Compound & Symmetry & Functional & V/N [A^3/atom] \\
\hline
ZnNa2Se2 & Cmc2_1 & r2SCAN+rVV10 & 22.6 \\
BiAgLi2Br6 & C2 & r2SCAN+rVV10 & 27.0 \\
YB2C2 & Pmmm & r2SCAN & 10.3 \\
Al3Y & I4/mmm & r2SCAN & 19.9 \\